Simulation summary

Q: What does r²SCAN give for N in Au at 650 K?
A: The GB segregation free energy is -0.433 eV, the segregation energy at the most favorable site is -0.647 eV and the volume change per dissolved impurity atom is 14.574 Å^3.

Task: estimate the r²SCAN result for the Cu(P) alloy at 500 K.
Answer: GB segregation free energy -0.889 eV, segregation energy at the most favorable site -1.055 eV and volume change per dissolved impurity atom 1.298 Å^3

Task: estimate the r²SCAN result for Ag in Rh at 800 K.
Answer: GB segregation free energy -0.524 eV, segregation energy at the most favorable site -0.821 eV and volume change per dissolved impurity atom 3.095 Å^3

Q: What does r²SCAN give for the Mo(W) alloy at 900 K?
A: The GB segregation free energy is -0.022 eV, the segregation energy at the most favorable site is -0.041 eV and the volume change per dissolved impurity atom is 0.268 Å^3.